DFT results

## HfO2 (210) (Pca21) on SiO2 (10-10) (P3221)
r2SCAN+rVV10 results
closest atomic contact across the interface: 1.64 Å

## NbN (10-10) (P-6m2) on Cu2ZnSiS4 (010) (Pmn21)
r2SCAN+rVV10 results
closest atomic contact across the interface: 1.98 Å
interface dipole: 0.266 eV